{"compound": "MgBaO₂", "space_group": "Pnma", "method": "HSE06 hybrid DFT", "remark": "doubtful", "harmonic mean of the directional hole effective masses [m_e]": 1.322}
{"compound": "RuVBaO₆", "space_group": "P312", "method": "r²SCAN+D3(BJ)-ATM", "remark": "not the ground state", "harmonic mean of the directional hole effective masses [m_e]": 1.201, "largest local magnetic moment (spin contribution) [μB]": 1.716}
{"compound": "Ga₂CuLiSe₄", "space_group": "I-42m", "method": "PBEsol+D3", "harmonic mean of the directional hole effective masses [m_e]": 0.338, "shear modulus (VRH average) [GPa]": 21.53, "VRH Young's modulus [GPa]": 57.29, "C11 [GPa]": 73.68, "C12 [GPa]": 48.71, "C13 [GPa]": 46.36}
{"compound": "CuYSrS₃", "space_group": "P2₁/m", "method": "r2SCAN meta-GGA", "remark": "doubtful", "harmonic mean of the directional hole effective masses [m_e]": 1.152}